Computed values

Compound & System & Theory & Remark & Work function φ [eV] \\
\hline
ReSSe & nanosheet & PBEsol+SOC & doubtful & 4.28 \\
TiS2 & nanosheet & LDA & - & 5.86 \\
WNbO4 & nanosheet & PBE & - & 7.14 \\
TiSSe & nanosheet, +2.4% in-plane uniaxial strain perpendicular to the shortest lattice vector, other dimensions fixed & LDA+SOC & - & 5.72 \\